DFT-r2SCAN predicts that SrMgPF [Pnma, no. 62] has a volume of 21 Å³ per atom. DFT-r2SCAN gives Ti2FeN [P4/nmm, no. 129] a volume of 12 Å³ per atom. DFT-r2SCAN predicts that In3N [P63/m, no. 176] has a volume of 23 Å³ per atom. r2SCAN+U predicts that Li2Zn6FeAlO8(CO3)2 [Pc, no. 7] has a volume of 11 Å³ per atom.